Simulation summary

According to r2SCAN+SOC, n-type carriers in monoclinic Ag$_{3}$SiP$_{7}$ (P2$_{1}$/m) (remark: The undoped crystal's own electrons and holes change the coefficient by 10 μV/K or more up to 10¹⁸ per cm³ at 600 K and up to 10¹⁹ at 900 K, and the second set's often at heavier doping and lower temperature too. Those values hang on the gap, and on giving electrons and holes the same relaxation time. r2SCAN usually makes a gap too narrow. HSE06 gives these bands a gap of 0.96 eV) has a thermoelectric power (TEP) at 600 K with doping of 1e+18 per cubic centimetre of -522 μV/K, a thermoelectric power (TEP) at 600 K with doping of 1e+19 per cubic centimetre of -382 μV/K, a thermoelectric power (TEP) at 600 K with doping of 1e+20 per cubic centimetre of -201 μV/K and a thermoelectric power (TEP) at 600 K with doping of 1e+21 per cubic centimetre of -67 μV/K. At the HSE06+SOC level, p-type transport in trigonal Mg$_{4}$CdTe$_{5}$ (P3m1) shows a thermoelectric power (TEP) at 600 K with doping of 1e+18 per cubic centimetre of 459 μV/K, a thermoelectric power (TEP) at 600 K with doping of 1e+19 per cubic centimetre of 267 μV/K, a thermoelectric power (TEP) at 600 K with doping of 1e+20 per cubic centimetre of 123 μV/K and a thermoelectric power (TEP) at 600 K with doping of 1e+21 per cubic centimetre of 52 μV/K. According to r2SCAN+SOC, electrons in PrCuSn (P63/mmc) (remark: The undoped crystal's own electrons and holes change the coefficient by 10 μV/K or more up to 10²¹ per cm³ at 300 K, up to 10²¹ at 600 K and up to 10²¹ at 900 K, and the second set's often at heavier doping and lower temperature too. Those values hang on the overlap, and on giving electrons and holes the same relaxation time. r2SCAN can close a real gap. In the DFT code and without spin-orbit coupling, HSE06 gives these bands no gap) has a thermoelectric power (TEP) at 600 K with doping of 1e+18 per cubic centimetre of -14 μV/K, a thermoelectric power (TEP) at 600 K with doping of 1e+19 per cubic centimetre of -14 μV/K, a thermoelectric power (TEP) at 600 K with doping of 1e+20 per cubic centimetre of -14 μV/K and a thermoelectric power (TEP) at 600 K with doping of 1e+21 per cubic centimetre of -19 μV/K. At the HSE06+SOC level, n-type carriers in trigonal SrZrV$_{2}$O$_{8}$ (P$\bar{3}$m1) shows a thermoelectric power (TEP) at 600 K with doping of 1e+18 per cubic centimetre of -691 μV/K, a thermoelectric power (TEP) at 600 K with doping of 1e+19 per cubic centimetre of -493 μV/K, a thermoelectric power (TEP) at 600 K with doping of 1e+20 per cubic centimetre of -299 μV/K and a thermoelectric power (TEP) at 600 K with doping of 1e+21 per cubic centimetre of -129 μV/K. According to HSE06+SOC, holes in Sc2O2Te (I4/mmm) has a thermoelectric power (TEP) at 600 K with doping of 1e+18 per cubic centimetre of 426 μV/K, a thermoelectric power (TEP) at 600 K with doping of 1e+19 per cubic centimetre of 454 μV/K, a thermoelectric power (TEP) at 600 K with doping of 1e+20 per cubic centimetre of 265 μV/K and a thermoelectric power (TEP) at 600 K with doping of 1e+21 per cubic centimetre of 81 μV/K. At the HSE06+SOC level, electrons in SrCa4Se5 (C2/m) shows a thermoelectric power (TEP) at 600 K with doping of 1e+18 per cubic centimetre of -578 μV/K, a thermoelectric power (TEP) at 600 K with doping of 1e+19 per cubic centimetre of -380 μV/K, a thermoelectric power (TEP) at 600 K with doping of 1e+20 per cubic centimetre of -192 μV/K and a thermoelectric power (TEP) at 600 K with doping of 1e+21 per cubic centimetre of -55 μV/K. At the HSE06+SOC level, p-type transport in trigonal Ba$_{3}$P$_{6}$O$_{6}$N$_{8}$ (P$\bar{3}$) shows a thermoelectric power (TEP) at 600 K with doping of 1e+18 per cubic centimetre of 658 μV/K, a thermoelectric power (TEP) at 600 K with doping of 1e+19 per cubic centimetre of 460 μV/K, a thermoelectric power (TEP) at 600 K with doping of 1e+20 per cubic centimetre of 262 μV/K and a thermoelectric power (TEP) at 600 K with doping of 1e+21 per cubic centimetre of 76 μV/K. According to HSE06+SOC, n-type carriers in orthorhombic La$_{3}$AlS$_{6}$ (Cmc2$_{1}$) has a thermoelectric power (TEP) at 600 K with doping of 1e+18 per cubic centimetre of -610 μV/K, a thermoelectric power (TEP) at 600 K with doping of 1e+19 per cubic centimetre of -412 μV/K, a thermoelectric power (TEP) at 600 K with doping of 1e+20 per cubic centimetre of -221 μV/K and a thermoelectric power (TEP) at 600 K with doping of 1e+21 per cubic centimetre of -67 μV/K. According to r2SCAN+SOC, holes in AgGe2As3 (Cc) (remark: The undoped crystal's own electrons and holes change the coefficient by 10 μV/K or more up to 10²⁰ per cm³ at 300 K, up to 10²⁰ at 600 K and up to 10²¹ at 900 K, and the second set's often at heavier doping and lower temperature too. Those values, of which some even have their sign reversed, hang on the overlap, and on giving electrons and holes the same relaxation time. r2SCAN can close a real gap. HSE06 gives these bands no gap) has a thermoelectric power (TEP) at 600 K with doping of 1e+18 per cubic centimetre of 9 μV/K, a thermoelectric power (TEP) at 600 K with doping of 1e+19 per cubic centimetre of 10 μV/K, a thermoelectric power (TEP) at 600 K with doping of 1e+20 per cubic centimetre of 25 μV/K and a thermoelectric power (TEP) at 600 K with doping of 1e+21 per cubic centimetre of 39 μV/K. At the HSE06+SOC level, electrons in PbZr3O7 (P21/m) shows a thermoelectric power (TEP) at 600 K with doping of 1e+18 per cubic centimetre of -612 μV/K, a thermoelectric power (TEP) at 600 K with doping of 1e+19 per cubic centimetre of -414 μV/K, a thermoelectric power (TEP) at 600 K with doping of 1e+20 per cubic centimetre of -222 μV/K and a thermoelectric power (TEP) at 600 K with doping of 1e+21 per cubic centimetre of -54 μV/K. At the HSE06+SOC level, p-type transport in vacancy-ordered double perovskite Cs$_{2}$TeI$_{6}$ shows a thermoelectric power (TEP) at 600 K with doping of 1e+18 per cubic centimetre of 718 μV/K, a thermoelectric power (TEP) at 600 K with doping of 1e+19 per cubic centimetre of 520 μV/K, a thermoelectric power (TEP) at 600 K with doping of 1e+20 per cubic centimetre of 321 μV/K and a thermoelectric power (TEP) at 600 K with doping of 1e+21 per cubic centimetre of 123 μV/K. According to HSE06+SOC, p-type transport in zircon-type ThGeO$_{4}$ has a thermoelectric power (TEP) at 600 K with doping of 1e+18 per cubic centimetre of 786 μV/K, a thermoelectric power (TEP) at 600 K with doping of 1e+19 per cubic centimetre of 588 μV/K, a thermoelectric power (TEP) at 600 K with doping of 1e+20 per cubic centimetre of 390 μV/K and a thermoelectric power (TEP) at 600 K with doping of 1e+21 per cubic centimetre of 194 μV/K. At the HSE06+SOC level, n-type carriers in orthorhombic Al$_{2}$SnO$_{4}$ (Ama2) shows a thermoelectric power (TEP) at 600 K with doping of 1e+18 per cubic centimetre of -658 μV/K, a thermoelectric power (TEP) at 600 K with doping of 1e+19 per cubic centimetre of -460 μV/K, a thermoelectric power (TEP) at 600 K with doping of 1e+20 per cubic centimetre of -271 μV/K and a thermoelectric power (TEP) at 600 K with doping of 1e+21 per cubic centimetre of -102 μV/K. According to HSE06+SOC, p-type transport in triclinic GaPO$_{3}$S (P1) has a thermoelectric power (TEP) at 600 K with doping of 1e+18 per cubic centimetre of 785 μV/K, a thermoelectric power (TEP) at 600 K with doping of 1e+19 per cubic centimetre of 586 μV/K, a thermoelectric power (TEP) at 600 K with doping of 1e+20 per cubic centimetre of 388 μV/K and a thermoelectric power (TEP) at 600 K with doping of 1e+21 per cubic centimetre of 192 μV/K. At the r2SCAN+SOC level, p-type transport in monoclinic YIn$_{3}$S$_{6}$ (P2$_{1}$/m) shows a thermoelectric power (TEP) at 600 K with doping of 1e+18 per cubic centimetre of 675 μV/K, a thermoelectric power (TEP) at 600 K with doping of 1e+19 per cubic centimetre of 477 μV/K, a thermoelectric power (TEP) at 600 K with doping of 1e+20 per cubic centimetre of 279 μV/K and a thermoelectric power (TEP) at 600 K with doping of 1e+21 per cubic centimetre of 84 μV/K. At the r2SCAN+SOC level, n-type carriers in orthorhombic Cu$_{3}$VTe$_{2}$Se$_{2}$ (Cmm2) (remark: The undoped crystal's own electrons and holes change the coefficient by 10 μV/K or more up to 10¹⁸ per cm³ at 600 K and up to 10²⁰ at 900 K, and the second set's often at heavier doping and lower temperature too. Those values, of which some even have their sign reversed, hang on the gap, and on giving electrons and holes the same relaxation time. r2SCAN usually makes a gap too narrow) shows a thermoelectric power (TEP) at 600 K with doping of 1e+18 per cubic centimetre of -415 μV/K, a thermoelectric power (TEP) at 600 K with doping of 1e+19 per cubic centimetre of -576 μV/K, a thermoelectric power (TEP) at 600 K with doping of 1e+20 per cubic centimetre of -385 μV/K and a thermoelectric power (TEP) at 600 K with doping of 1e+21 per cubic centimetre of -201 μV/K. According to HSE06+SOC, p-type transport in triclinic CaAsO$_{3}$ (P$\bar{1}$) has a thermoelectric power (TEP) at 600 K with doping of 1e+18 per cubic centimetre of 756 μV/K, a thermoelectric power (TEP) at 600 K with doping of 1e+19 per cubic centimetre of 557 μV/K, a thermoelectric power (TEP) at 600 K with doping of 1e+20 per cubic centimetre of 359 μV/K and a thermoelectric power (TEP) at 600 K with doping of 1e+21 per cubic centimetre of 160 μV/K. At the HSE06+SOC level, n-type carriers in tetragonal PbTeO$_{3}$ shows a thermoelectric power (TEP) at 600 K with doping of 1e+18 per cubic centimetre of -670 μV/K, a thermoelectric power (TEP) at 600 K with doping of 1e+19 per cubic centimetre of -472 μV/K, a thermoelectric power (TEP) at 600 K with doping of 1e+20 per cubic centimetre of -279 μV/K and a thermoelectric power (TEP) at 600 K with doping of 1e+21 per cubic centimetre of -108 μV/K. According to HSE06+SOC, p-type transport in triclinic Ca$_{4}$TiN$_{4}$ (P$\bar{1}$) has a thermoelectric power (TEP) at 600 K with doping of 1e+18 per cubic centimetre of 716 μV/K, a thermoelectric power (TEP) at 600 K with doping of 1e+19 per cubic centimetre of 518 μV/K, a thermoelectric power (TEP) at 600 K with doping of 1e+20 per cubic centimetre of 322 μV/K and a thermoelectric power (TEP) at 600 K with doping of 1e+21 per cubic centimetre of 144 μV/K. According to r2SCAN+SOC, n-type carriers in orthorhombic Ba$_{2}$InGaO$_{5}$ (Imma) has a thermoelectric power (TEP) at 600 K with doping of 1e+18 per cubic centimetre of -423 μV/K, a thermoelectric power (TEP) at 600 K with doping of 1e+19 per cubic centimetre of -231 μV/K and a thermoelectric power (TEP) at 600 K with doping of 1e+20 per cubic centimetre of -80 μV/K. At the r2SCAN+SOC level, electrons in C10H8CdN2O4S (P-421m) (remark: The electrons are so heavy that they may hop rather than move in bands, which the calculation assumes) shows a thermoelectric power (TEP) at 600 K with doping of 1e+18 per cubic centimetre of -752 μV/K, a thermoelectric power (TEP) at 600 K with doping of 1e+19 per cubic centimetre of -554 μV/K, a thermoelectric power (TEP) at 600 K with doping of 1e+20 per cubic centimetre of -354 μV/K and a thermoelectric power (TEP) at 600 K with doping of 1e+21 per cubic centimetre of -147 μV/K. According to HSE06+SOC, electrons in Ca3Si2O7 (P21/c) has a thermoelectric power (TEP) at 600 K with doping of 1e+18 per cubic centimetre of -499 μV/K, a thermoelectric power (TEP) at 600 K with doping of 1e+19 per cubic centimetre of -303 μV/K and a thermoelectric power (TEP) at 600 K with doping of 1e+20 per cubic centimetre of -128 μV/K. According to r2SCAN+SOC, p-type transport in orthorhombic MgSiAsP (I2$_{1}$2$_{1}$2$_{1}$) has a thermoelectric power (TEP) at 600 K with doping of 1e+18 per cubic centimetre of 627 μV/K, a thermoelectric power (TEP) at 600 K with doping of 1e+19 per cubic centimetre of 433 μV/K, a thermoelectric power (TEP) at 600 K with doping of 1e+20 per cubic centimetre of 265 μV/K and a thermoelectric power (TEP) at 600 K with doping of 1e+21 per cubic centimetre of 131 μV/K. According to HSE06+SOC, p-type transport in monoclinic Cu$_{2}$Ga$_{2}$TeS$_{3}$ (C2) has a thermoelectric power (TEP) at 600 K with doping of 1e+18 per cubic centimetre of 646 μV/K, a thermoelectric power (TEP) at 600 K with doping of 1e+19 per cubic centimetre of 450 μV/K, a thermoelectric power (TEP) at 600 K with doping of 1e+20 per cubic centimetre of 267 μV/K and a thermoelectric power (TEP) at 600 K with doping of 1e+21 per cubic centimetre of 131 μV/K. At the r2SCAN+SOC level, p-type transport in tetragonal KTlCl$_{4}$ (I4$_{1}$/a) (remark: The holes are so heavy that they may hop rather than move in bands, which the calculation assumes) shows a thermoelectric power (TEP) at 600 K with doping of 1e+18 per cubic centimetre of 821 μV/K, a thermoelectric power (TEP) at 600 K with doping of 1e+19 per cubic centimetre of 622 μV/K, a thermoelectric power (TEP) at 600 K with doping of 1e+20 per cubic centimetre of 424 μV/K and a thermoelectric power (TEP) at 600 K with doping of 1e+21 per cubic centimetre of 227 μV/K. At the HSE06+SOC level, p-type transport in LiSrAlF$_{6}$ (LiSAF) (remark: The holes are so heavy that they may hop rather than move in bands, which the calculation assumes) shows a thermoelectric power (TEP) at 600 K with doping of 1e+18 per cubic centimetre of 934 μV/K, a thermoelectric power (TEP) at 600 K with doping of 1e+19 per cubic centimetre of 736 μV/K, a thermoelectric power (TEP) at 600 K with doping of 1e+20 per cubic centimetre of 538 μV/K and a thermoelectric power (TEP) at 600 K with doping of 1e+21 per cubic centimetre of 340 μV/K. According to r2SCAN+SOC, electrons in hexagonal Dy(OH)3 (P63/m) has a thermoelectric power (TEP) at 600 K with doping of 1e+18 per cubic centimetre of -513 μV/K, a thermoelectric power (TEP) at 600 K with doping of 1e+19 per cubic centimetre of -317 μV/K, a thermoelectric power (TEP) at 600 K with doping of 1e+20 per cubic centimetre of -139 μV/K and a thermoelectric power (TEP) at 600 K with doping of 1e+21 per cubic centimetre of -37 μV/K. At the r2SCAN+SOC level, p-type transport in tetragonal Zn$_{2}$PtO$_{4}$ (P4$_{3}$22) (remark: The holes are so heavy that they may hop rather than move in bands, which the calculation assumes) shows a thermoelectric power (TEP) at 600 K with doping of 1e+18 per cubic centimetre of 774 μV/K, a thermoelectric power (TEP) at 600 K with doping of 1e+19 per cubic centimetre of 576 μV/K, a thermoelectric power (TEP) at 600 K with doping of 1e+20 per cubic centimetre of 379 μV/K and a thermoelectric power (TEP) at 600 K with doping of 1e+21 per cubic centimetre of 189 μV/K. According to r2SCAN+SOC, n-type carriers in tetragonal ZrCuSiP (P4/nmm) (remark: The undoped crystal's own electrons and holes change the coefficient by 10 μV/K or more up to 10²¹ per cm³ at 300 K, up to 10²¹ at 600 K and up to 10²¹ at 900 K, and the second set's often at heavier doping and lower temperature too. Those values hang on the overlap, and on giving electrons and holes the same relaxation time. r2SCAN can close a real gap. HSE06 gives these bands no gap) has a thermoelectric power (TEP) at 600 K with doping of 1e+18 per cubic centimetre of -14 μV/K, a thermoelectric power (TEP) at 600 K with doping of 1e+19 per cubic centimetre of -14 μV/K, a thermoelectric power (TEP) at 600 K with doping of 1e+20 per cubic centimetre of -13 μV/K and a thermoelectric power (TEP) at 600 K with doping of 1e+21 per cubic centimetre of -9 μV/K. According to r2SCAN+SOC, electrons in Ag3Sc(PO4)2 (C2/m) has a thermoelectric power (TEP) at 600 K with doping of 1e+18 per cubic centimetre of -525 μV/K, a thermoelectric power (TEP) at 600 K with doping of 1e+19 per cubic centimetre of -329 μV/K, a thermoelectric power (TEP) at 600 K with doping of 1e+20 per cubic centimetre of -149 μV/K and a thermoelectric power (TEP) at 600 K with doping of 1e+21 per cubic centimetre of -40 μV/K. At the r2SCAN+SOC level, n-type carriers in orthorhombic AuAsSe (Pca2$_{1}$) (remark: The undoped crystal's own electrons and holes change the coefficient by 10 μV/K or more up to 10¹⁸ per cm³ at 600 K and up to 10¹⁹ at 900 K, and the second set's often at heavier doping and lower temperature too. Those values hang on the gap, and on giving electrons and holes the same relaxation time. r2SCAN usually makes a gap too narrow. HSE06 gives these bands a gap of 0.71 eV) shows a thermoelectric power (TEP) at 600 K with doping of 1e+18 per cubic centimetre of -257 μV/K, a thermoelectric power (TEP) at 600 K with doping of 1e+19 per cubic centimetre of -313 μV/K, a thermoelectric power (TEP) at 600 K with doping of 1e+20 per cubic centimetre of -144 μV/K and a thermoelectric power (TEP) at 600 K with doping of 1e+21 per cubic centimetre of -61 μV/K. At the HSE06+SOC level, p-type transport in rhombohedral HgCdO$_{2}$ (R$\bar{3}$m) shows a thermoelectric power (TEP) at 600 K with doping of 1e+18 per cubic centimetre of 802 μV/K, a thermoelectric power (TEP) at 600 K with doping of 1e+19 per cubic centimetre of 604 μV/K, a thermoelectric power (TEP) at 600 K with doping of 1e+20 per cubic centimetre of 405 μV/K and a thermoelectric power (TEP) at 600 K with doping of 1e+21 per cubic centimetre of 210 μV/K.